With r²SCAN, we obtain for an In atom (neighbours O at 2.02, 2.07, 2.11, 2.13 and 2.39 Å; nearest metal Ga at 3.01 Å; 4.32 Å from the defect) at an O vacancy (charge +1; the missing O was bonded to 1 In, 1 Ga and 1 Zn; nearest metals Ga at 1.7 Å, In at 2.2 Å, Zn at 3.0 Å, Zn at 3.4 Å and Zn at 3.8 Å) in amorphous InGaZnO4 of low density (5.24 g/cm³) (remark: a learned potential made the glass; this form is never the stable one in HSE06) a site-projected s spin magnetisation (PAW sphere) of 0.001 electrons, a spin-up minus spin-down p occupancy of the atom's PAW sphere of 0.000 electrons and an atomic d spin population ρd within the PAW radius of 0.000 electrons.